DFT results

Ag₃AuLa₂ (space group Pmm2, orthorhombic), 3 GPa by DFT-r2SCAN → longest distance from La to its first shell of neighbours 3.578 Å, change in volume -4.642 %
Cu₃La₄Ge (space group Pmm2, orthorhombic), biaxial ε∥ = +1.6%, (001) plane by DFT-PBEsol → longest distance from La to its first shell of neighbours 3.173 Å, strain normal to the (001) plane -2.631 %
BiLaNa₂S₄ (space group P2/m, monoclinic), +0.5% strain applied along the [100] axis by DFT-r2SCAN → longest distance from La to its first shell of neighbours 2.896 Å, mean transverse strain -0.101 %
LaBa₃O₄ (space group C2/m, monoclinic), biaxial ε∥ = -1.5%, (001) plane by DFT-r2SCAN → longest distance from La to its first shell of neighbours 2.511 Å, strain normal to the (001) plane 1.140 %